Computed values

We ran HSE06 hybrid DFT on wurtzite-type GaN with calcium substituted on 16.7% and tantalum on 8.33% of the cation sites (zero external stress, random alloy modelled by one Ga₃₆Ca₈Ta₄N₄₈ SQS) (remark: not checked against measurements) and found that its lattice constant a is 3.309 Å and its c is 5.289 Å.
When the reaction N-H* + HfCl4 → N-HfCl3* + HCl at a full inhibitor layer of hexafluoroacetylacetone (enol) (bound by Hhfac + NH2* → C5HO2F6* + NH3; 1.7 per nm²), less one molecule per cell, on non-crystalline Si₃N₄ with 4.3 surface NH₂ and 4.3 surface NH per square nanometer (1.16 nm² slab cell, gas phase at 10 Pa) is calculated with transition-state theory on ωB97M-V//r2SCAN+rVV10 (remark: not checked against measurements; an unconfirmed saddle; its edge-sharing tetrahedra may be unusually reactive; one patch of a glass that a learned potential made; the slab has a lower form; with estimated vibrations), the activation energy of the reaction from the adsorbed state, from the local Arrhenius slope at 250 °C is 1.34 eV, the common logarithm of the forward reaction rate coefficient (per second, from the adsorbed state) at 250 °C is 0.2 and the decadic logarithm of the reaction probability per incident molecule at 250 °C is 0.0.